Computed values

Task: estimate the optB88-vdW result for Ru4Mn2SiGe (space group P4/mmm).
Answer: mean density of states in a window of roughly ±0.2 eV centred on E_F 0.579 states/eV per atom, spin polarization near E_F 94.26 % and maximum spin magnetic moment on a single atom 2.979 μ_B

Q: What does DFT (LDA) give for C10H10F6IN2P (space group C2/m) (remark: doubtful)?
A: The hole effective mass (harmonic mean over directions) is 1.618 mₑ.

Task: estimate the HSE06@PBE result for cubic SnK2Cl6 (space group Fm-3m) ((001)-plane biaxial strain: -2%).
Answer: theoretical minimum direct band gap 3.639 eV

Q: What does hybrid DFT (HSE06) give for Cd2Zn4Mn (space group I4/mmm) (remark: not the ground state)?
A: The ΔE_f is 0.1 eV atom⁻¹.

Task: estimate the optPBE-vdW result for CO2 (space group P42/mnm).
Answer: CBM effective mass 0.73 mₑ

Task: estimate the RPA@r2SCAN result for CuAl (space group Cmcm).
Answer: ΔE_f -0.2 eV atom⁻¹
Experimentally, CuAl (C2/m) has a formation enthalpy of -9.8 kcal/mol (298 K).

Task: estimate the PET-OMat-S (machine-learned potential) result for WMoHfN3 (space group Imm2) (under 2.5 GPa).
Answer: cell volume per atom 11 Å³ per atom

Q: What does DFT (r2SCAN) give for YRu3AlSn (space group P63/mmc) (+1.2% biaxial strain in the (0001) plane)?
A: The lattice parameter a is 5.649 angstrom, the cell parameter along the c axis is 8.004 angstrom, the crystal density is 8.074 g cm⁻³, the average nearest-neighbor distance is 2.695 angstrom, the min. Y–1NN distance is 3.262 angstrom and the first-shell Y bond distance (max.) is 3.462 angstrom.

Task: estimate the EAM (force field) result for Pt3Co3Fe (space group R3m).
Answer: cell volume per atom 13 Å³ per atom

Task: estimate the SCAN result for Co6PdNi (space group Pmm2).
Answer: mean density of states in a window of roughly ±0.2 eV centred on E_F 0.760 states/eV per atom, spin polarization near E_F -63.82 % and maximum spin magnetic moment on a single atom 1.903 μ_B

Task: estimate the HISS result for Cr2N (space group P42/mnm).
Answer: theoretical energy band gap 0.0 eV
In the lab, Cr2N (P-31m) shows a band gap of 0 eV (metallic, no gap).

Task: estimate the DFT (r2SCAN) result for Mg2Ge (space group P4/nmm).
Answer: theoretical energy band gap 0.0 eV
Experiment gives Mg2Ge (antifluorite, Fm-3m) a band gap of 0.54 eV (298 K).